Calculated properties

* MoP2 (Cmc21), -0.5% uniaxial strain along [100]: DFT (PBEsol) density of states within about 0.2 eV of the Fermi level 0.163 states/eV per atom, energy relative to the unstrained cell 0.310 meV/atom, uniaxial stress, positive in tension -1.422 GPa
* eta-Ti3N2 (R-3m), at 15 GPa: mBEEF density of states within about 0.2 eV of the Fermi level 0.343 states/eV per atom
* Ta5Rh (P4/mmm), -2% biaxial strain in the (001) plane: HSE06 hybrid DFT density of states within about 0.2 eV of the Fermi level 0.605 states/eV per atom, mean in-plane stress, positive in tension -6.185 GPa
* orthorhombic Au6LiAg (Cmmm, #65), -1.5% axial strain in the [010] direction: r2SCAN meta-GGA density of states within about 0.2 eV of the Fermi level 0.280 states/eV per atom, energy relative to the unstrained cell 0.562 meV/atom, uniaxial stress, positive in tension -0.674 GPa
* tetragonal ZrTa2W3 (P4/mmm, #123): DFT (PBEsol) density of states within about 0.2 eV of the Fermi level 0.967 states/eV per atom, shear modulus (Hill average) 61.98 GPa, Young's modulus (Hill average) 170.1 GPa, elastic constant C11 318.4 GPa, elastic constant C12 183.8 GPa, elastic constant C13 169.3 GPa
* tetragonal TiPd2 (I4/mmm, #139): LAK density of states within about 0.2 eV of the Fermi level 0.642 states/eV per atom, mean Fermi velocity 3.090 10⁵ m/s
* tetragonal RbNaGa2Si2 (P4mm, #99), using the RbNaAl2Si2 cell parameters: BEEF-vdW (remark: doubtful) density of states within about 0.2 eV of the Fermi level 0.144 states/eV per atom
* hexagonal ScTa3 (P6_3/mmc, #194): DFT-LDA density of states within about 0.2 eV of the Fermi level 1.189 states/eV per atom
* CaPtSiGe2 (I4mm), -1.2% biaxial strain in the (110) plane: SCAN density of states within about 0.2 eV of the Fermi level 0.296 states/eV per atom, energy relative to the unstrained cell 2.388 meV/atom, mean in-plane stress, positive in tension -1.731 GPa
* orthorhombic GeSi5C2 (Amm2, #38), P = 3 GPa: DFT-LDA density of states within about 0.2 eV of the Fermi level 0.150 states/eV per atom
* trigonal Zr2Ru (P-3m1, #164): r2SCAN meta-GGA density of states within about 0.2 eV of the Fermi level 1.136 states/eV per atom
* orthorhombic Pt3S (Cmcm, #63): HSE06 hybrid DFT density of states within about 0.2 eV of the Fermi level 0.381 states/eV per atom
* orthorhombic copper germanium telluride (Imm2, #44), -0.75% axial strain in the [001] direction: optB86b-vdW density of states within about 0.2 eV of the Fermi level 0.182 states/eV per atom
* hexagonal hafnium disilicide (P6_422, #181), using the TaSi2 cell parameters: SCAN+rVV10 density of states within about 0.2 eV of the Fermi level 0.320 states/eV per atom
* hexagonal Sc2O (P6_3mc, #186): DFT (PBEsol) density of states within about 0.2 eV of the Fermi level 0.861 states/eV per atom, Drude plasma energy (mean over directions) 2.851 eV, Drude plasma energy (in the basal plane) 2.944 eV, Drude plasma energy (along c) 2.655 eV, resistivity times mean free path, ρλ (mean over directions) 13.94 10⁻¹⁶ Ω m², resistivity times mean free path, ρλ (in the basal plane) 13.64 10⁻¹⁶ Ω m²
* cubic W3Te (Pm-3n, #223), using the Nb3Te cell parameters: DFT (PBEsol) density of states within about 0.2 eV of the Fermi level 0.683 states/eV per atom
* tetragonal SrLa2Hg3 (P4/mmm, #123): r2SCAN meta-GGA density of states within about 0.2 eV of the Fermi level 0.919 states/eV per atom
* Nb2VAlN2 (Imm2): DFT (PBEsol) (remark: doubtful: the average over energy may be far from the value at the Fermi level itself, and can even change the other way) density of states within about 0.2 eV of the Fermi level 0.633 states/eV per atom
* rhombohedral Mo2Ti3Mn (R-3m, #166): SCAN+rVV10 density of states within about 0.2 eV of the Fermi level 0.953 states/eV per atom
* SnTe (Pnma), at 4 GPa: HSE06 hybrid DFT density of states within about 0.2 eV of the Fermi level 0.045 states/eV per atom
* monoclinic La2Ag2O5 (C2/m, #12), (100) biaxial strain, ε = -4.5%: DFT-LDA density of states within about 0.2 eV of the Fermi level 0.300 states/eV per atom
* rhombohedral indium antimonide (R-3m, #166): TM density of states within about 0.2 eV of the Fermi level 0.594 states/eV per atom, mean Fermi velocity 9.760 10⁵ m/s
* trigonal ScIrCoO6 (P312, #149), using the LaIrCoO6 cell parameters: DFT (PBEsol) density of states within about 0.2 eV of the Fermi level 0.622 states/eV per atom, spin polarisation near the Fermi level -21.31 %, largest spin moment on one atom 0.794 μB
* CaCrMnP2 (I-4m2), +3% biaxial strain in the (100) plane: BLYP density of states within about 0.2 eV of the Fermi level 0.596 states/eV per atom, spin polarisation near the Fermi level -10.78 %, largest spin moment on one atom 1.702 μB
* trigonal HfMoC (P31m, #157): MS1 density of states within about 0.2 eV of the Fermi level 0.555 states/eV per atom
* rhombohedral BaAuZnIn (R3m, #160): r2SCAN meta-GGA density of states within about 0.2 eV of the Fermi level 0.730 states/eV per atom, mean Fermi velocity 3.933 10⁵ m/s, Drude plasma energy (mean over directions) 4.365 eV, Drude plasma energy (in the basal plane) 4.941 eV, Drude plasma energy (along c) 2.888 eV, resistivity times mean free path, ρλ (mean over directions) 17.02 10⁻¹⁶ Ω m²
* hexagonal Ta4GaC2As (P-6m2, #187): r2SCAN meta-GGA density of states within about 0.2 eV of the Fermi level 0.287 states/eV per atom
* tetragonal Ta2Pt (I4/mcm, #140): optB86b-vdW density of states within about 0.2 eV of the Fermi level 0.746 states/eV per atom
* Co4Al3Ge (P4/mmm): DFT-LDA density of states within about 0.2 eV of the Fermi level 0.680 states/eV per atom, spin polarisation near the Fermi level 11.45 %, largest spin moment on one atom 0.382 μB
* hexagonal Ti2RuNiAl2 (P-6m2, #187): LAK density of states within about 0.2 eV of the Fermi level 0.672 states/eV per atom
* Y2Ir2Li (Immm): DFT-LDA density of states within about 0.2 eV of the Fermi level 0.410 states/eV per atom
* AgF (I4/mmm), on the lattice of HgF: rVV10 density of states within about 0.2 eV of the Fermi level 0.825 states/eV per atom, mean Fermi velocity 1.182 10⁵ m/s